Simulation summary

| Compound | System | Method | Remark | Result |
|---|---|---|---|---|
| CO on O-terminated TiN(111), with a full O layer occupying the next N layer's sites | molecular adsorption, coverage 1.08 nm⁻² | r²SCAN+rVV10 | an idealized termination | net Bader charge on the adsorbate 0.00 e; work function change on adsorption 0.00 eV |
| clean RuAl(110) with adsorbed MoO2Cl2 | molecular adsorption, coverage 1.00 nm⁻² | r²SCAN+rVV10 | partly dissociated, with a bond stretched by over 18%; at best metastable, as a reacted form is lower in r2SCAN+rVV10 | net Bader charge on the adsorbate -1.44 e; work function change on adsorption 0.13 eV |
| Mo(C6H6)(CO)2* on O-precovered Mo(110), 11.4 O nm⁻² | slab cell with a surface area of 1.75 nm² | rev-vdW-DF2 | the layer rearranges into a higher form than its reference, and a lower one may exist; the layer has a lower arrangement that the search missed | net Bader charge on the adsorbate -1.13 e; work function change on adsorption -0.99 eV; highest harmonic wavenumber of the adsorbate 3129 cm-1 |
| tricarbonyl(1,3-cyclohexadiene)ruthenium adsorbed on α-cristobalite SiO2(101) with 4.9 single silanols per nm² | molecular adsorption, coverage 0.61 nm⁻² | r²SCAN+rVV10 | - | net Bader charge on the adsorbate 0.04 e; vacuum level shift on adsorption 0.06 eV |
| atomic O adsorbed on bare cubic TaN(100), distorted | 0.65/nm² coverage | r²SCAN+rVV10 | a lower magnetic state wasn't used; distant slab atoms move, so it may depend on the cell's size; the thin slab distorts; the surface is metastable, as it has a lower form; a bond of the surface opens | net Bader charge on the adsorbate -1.19 e; work function change on adsorption 0.21 eV; magnitude of the adsorbate's Hirshfeld spin moment 0.00 μB |
| Al(Me-amd)(CH3) adsorption on the Al/Rh-terminated (110) surface of RhAl | Me-amd: N,N'-dimethylacetamidinate | rev-vdW-DF2 | - | net Bader charge on the adsorbate 0.48 e; work function change on adsorption (one adsorbate per 1.01 nm²) -1.21 eV; highest harmonic wavenumber of the adsorbate 3038 cm-1 |
| H2O adsorbate on a bare germanium (100) substrate, p(2×2) buckled-dimer surface | molecular adsorption, coverage 0.78 nm⁻² | r²SCAN+rVV10 | - | net Bader charge on the adsorbate 0.05 e; vacuum level shift on adsorption -0.46 eV |
| CHF3/Cu(111), clean surface | molecular adsorption, coverage 1.14 nm⁻² | r²SCAN+rVV10 | - | net Bader charge on the adsorbate -0.05 e; work function change on adsorption 0.13 eV |